DFT results

| compound | symmetry | system | functional | remark | result |
|---|---|---|---|---|---|
| CdGe2Te2Br2 | P-3m1 | - | DFT (r2SCAN) | - | formation energy from the elements -0.49 eV atom⁻¹ |
| PtSeS | P3m1 | (10-13) surface | r²SCAN+rVV10 | may be polar | surface formation energy 0.77 J m-2 |
| Na3GaV2O4 | No. 166 | - | r²SCAN, from the optical spectrum | - | intraband plasma energy ħω_p 3.98 eV |
| YTaNb2O6 | No. 63 | - | DFT (r2SCAN) | - | volume 12.7 Å³/atom |
| TaRe5Te8 | No. 1 | temperature: 600, bands: hse06, carriers: holes, doping: 19 | r²SCAN's bands fitted to HSE06's (with spin-orbit coupling) | - | HSE06 band gap of the underlying bands, including spin–orbit coupling 0.70 eV |
| C14H24 | No. 12 | (110) surface | r²SCAN+rVV10 | - | surface formation energy 0.09 J m-2 |
| CuBO2 | No. 119 | - | r²SCAN+U | - | volume 8.5 Å³/atom |
| CuTiF6 | P21/c | - | r²SCAN+U+rVV10 | - | mass per unit volume 3.86 g/cm3 |
| NF3 | No. 173 | - | r²SCAN+rVV10 | - | formation energy from the elements -0.57 eV atom⁻¹ |
| Sr4Sb2Se | No. 55 | (010) surface | r²SCAN+rVV10 | may be polar | surface formation energy 0.74 J m-2 |
| Hg2ZnS3 | No. 44 | - | r²SCAN+rVV10 | - | magnetization M 0.00 μB/atom |
| half-Heusler NbFeSb | - | - | AMSET without the carriers' screening of phonons (r²SCAN's bands fitted to HSE06's, with spin-orbit coupling) | - | ratio of POP to total scattering rate for holes in the pristine crystal at T = 900 K 92 %; AMSET peak σS² along the most favorable axis divided by σS² along the least favorable axis at equal p-type doping and 900 K 1.0; doping-optimised p-type AMSET power factor along the most favourable axis at 900 K 100.0 μW/(cm K²); hole conductivity σ_p from AMSET (10¹⁹ holes/cm³, 900 K) 25 S/cm; μ_h (p = 10¹⁹ cm⁻³, 900 K, AMSET) 16 cm²/Vs |